First-principles data

r²SCAN predicts that rhombohedral Hf2Zr2NbC4N (R-3m) has a mean atomic volume of 12.2 A^3/atom.